Formula & Symmetry & System & Functional & Remark & Result & measured \\
\hline
zincblende gallium antimonide & - & (1 1 0) slab, 17.1 Å thick & LDA & - & E$_{vac}$ − E$_{VBM}$ 4.6 eV & ionisation energy = 4.76 eV (single crystal, (110) face, photoelectric threshold) \\
ordered Mg$_{0.75}$Zn$_{0.25}$Te$_{0.875}$Se$_{0.125}$ & Imm2 & - & GGA-PBEsol & doubtful: the cell and its end members may not have kept one structure & formation energy referenced to the Cmmm phases of Mg$_3$ZnTe$_4$ and Mg$_3$ZnSe$_4$ 0.561 meV atom⁻¹ & - \\